Crystal; Symmetry; System; Method; Remark; Formation energy E_f [eV]
Ti₂VMo₅N₄; Pmm2, No. 25; Va(N) (q = 0) (next to 5 Mo and 1 V), supercell size: 24 atoms, reference: pure elements; DFT (r2SCAN); -; 1.34
Mg₂TiO₄ (magnesium orthotitanate); Pbam, No. 55; Mg(Ti) (q = 0), supercell size: 28 atoms, reference: pure elements; DFT (r2SCAN); -; 7.17
In5GaAl2As8; Pm; neutral In vacancy (site 1 of 5), 32-atom cell, from the pure elements; r2SCAN+D4; doubtful: it includes the strain energy of another functional's geometry; 3.91
TlGeVCl6; P312; neutral Cl vacancy, 27-atom cell, from the pure elements; r2SCAN+rVV10; doubtful: it includes the strain energy of another functional's geometry; 2.12
HfTi₅C₃; C2/m, No. 12; Va(Ti) (q = 0) (site 3 of 4), supercell size: 36 atoms, reference: pure elements; DFT (r2SCAN); -; 5.05
Ni₃GeSe₄; I4̄2m, No. 121; Va(Ni) (q = 0) (site 2 of 2), supercell size: 32 atoms, reference: pure elements; hybrid DFT (HSE06); doubtful: it includes the strain energy of another functional's geometry; 0.52
Rh2NiAl3; P4/mmm; neutral Al vacancy (8-fold site), 24-atom cell, from the pure elements; PET-OMat-S (machine-learned potential); -; 2.31
TiAgAl₂; P4mm, No. 99; Va(Al) (q = 0) (next to 4 Ag and 8 Al), supercell size: 32 atoms, reference: pure elements; hybrid DFT (HSE06); doubtful: it includes the strain energy of another functional's geometry; 0.35
Ti4SiC2Sb; P-6m2; neutral Ti-on-Sb antisite, 32-atom cell, from the pure elements; MS-B86bl; doubtful: it includes the strain energy of another functional's geometry; 0.41
Ca₃Cu₃Zn₈; C2/m, No. 12; Va(Zn) (q = 0) (5-fold site), supercell size: 28 atoms, reference: pure elements; DFT (LDA); doubtful: it includes the strain energy of another functional's geometry; 1.15
PdNi7GeSi7; Pm; neutral Si vacancy (site 3 of 7), 32-atom cell, from the pure elements; rev-vdW-DF2; doubtful: it includes the strain energy of another functional's geometry; 1.67
Cr₃GaTiSe₈; R3m, No. 160; Gaᵢ (q = 0), supercell size: 26 atoms, reference: pure elements; DFT (PBEsol); -; 0.91
GeSi₁₁; P31m, No. 157; Ge(Si) (q = 0) (site 4 of 5), 36-atom cell, Si-rich growth conditions; mBEEF; doubtful: it includes the strain energy of another functional's geometry; -0.18
Mg₂ZrTiN₄; P2/m, No. 10; Va(N) (q = 0) (next to 3 Mg, 1 Ti and 2 Zr), supercell size: 48 atoms, reference: pure elements; DFT (PBEsol); -; 3.00
Sr₅Si₂As; I4/mcm, No. 140; Va(Si) (q = 0), supercell size: 32 atoms, reference: pure elements; MS-PBEl; doubtful: it includes the strain energy of another functional's geometry; 2.03
Rh₂Ni₅Al₇; P2/m, No. 10; Va(Al) (q = 0) (site 2 of 4), supercell size: 28 atoms, reference: pure elements; MACE-MPA-0 (machine-learned potential); -; 2.42
BeCu₂Cl₄; I4̄2m, No. 121; Va(Be) (q = 0), supercell size: 35 atoms, reference: pure elements; hybrid DFT (HSE06); doubtful: it includes the strain energy of another functional's geometry; 4.63
YAgHfS₄; Imma, No. 74; Ag(Y) (q = 0), supercell size: 28 atoms, reference: pure elements; hybrid DFT (HSE06); doubtful: it includes the strain energy of another functional's geometry; 7.50
CaMn7O12; Im-3; neutral Mn vacancy (6-fold site), 40-atom cell, from the pure elements; DFT (r2SCAN); "not the ground state; doubtful"; 4.64
Fe₂Pt; Fd3̄m, No. 227; Fe(Pt) (q = 0), 24-atom cell, Pt-rich growth conditions; PET-OMat-S (machine-learned potential); -; 0.80
TaW₃Se₆Te₂; P6̄m2, No. 187; Va(Te) (q = 0), supercell size: 36 atoms, reference: pure elements; hybrid DFT (HSE06); doubtful: it includes the strain energy of another functional's geometry; 2.44
AlB₂P₂As; Cmc2₁, No. 36; B(As) (q = 0), supercell size: 72 atoms, reference: pure elements; r2SCAN+D3(BJ); doubtful: it includes the strain energy of another functional's geometry; 2.31
TiAgCuAl₉; P4mm, No. 99; Ag(Al) (q = 0) (next to 8 Al and 4 Ti), supercell size: 24 atoms, reference: pure elements; r2SCAN+SOC; -; 0.73
ZnCrAlS₄; Imma, No. 74; Va(S) (q = 0) (next to 1 Al, 2 Cr and 1 Zn), supercell size: 28 atoms, reference: pure elements; vdW-DF-cx; doubtful: it includes the strain energy of another functional's geometry; 4.03